DFT results

An atomically thin sheet of SnSSe was studied in HSE03 (remark: doubtful), where its ionization potential equals 6.42 eV. Within LDA, Zr₂CoNiSi₄ (Pm) is found to have a density of states within about 0.2 eV of the Fermi level of 0.348 states/eV per atom. InPbSe (R-3m) (on the lattice of InPbTe) was studied in rev-vdW-DF2, where its density of states within about 0.2 eV of the Fermi level equals 0.276 states/eV per atom. PFeO₃ (P4mm) (P = 5 GPa) was studied in PBEsol (remark: doubtful), where its density of states within about 0.2 eV of the Fermi level equals 0.527 states/eV per atom. Within vdW-DF, MgZrCSe (P3m1) is found to have an electron effective mass of 1.18 m_e. Within PBE, LaCeBr₆ (P6̄) (uniaxial strain ε = -1% along [112̄0]) is found to have a volume of 31.9 Å³/atom. Within PBE, ZrTiN2 (Pmmn) is found to have a density of states within about 0.2 eV of the Fermi level of 0.335 states/eV per atom. LiY₂ZnIn₂ (P6̄m2) was studied in PBE, where its density equals 5.669 g/cm³, its mean distance to the nearest neighbour equals 2.913 Å, its lattice constant a equals 4.737 Å, its lattice constant c equals 7.231 Å and its mean distance from the Y site to its 14 nearest neighbours equals 3.327 Å.